Calculations on Pb4SnGeBr12 (C2/m) with rVV10 (remark: doubtful: the cell and its end members may not have kept one structure) yield a mixing energy relative to Pb2SnBr6 and Pb2GeBr6 in the R-3m structure of -0.588 meV atom⁻¹.